Computed values

Crystal & Symmetry & Theory & Result \\
\hline
CoFeNi3 & Cmcm, orthorhombic & SevenNet-l3i5 (machine-learned potential) & energy of formation -0.07 eV/atom \\
Ca2MgO3 & Immm, orthorhombic & GW (G₀W₀@PBEsol) & computed smallest direct gap 5.885 eV \\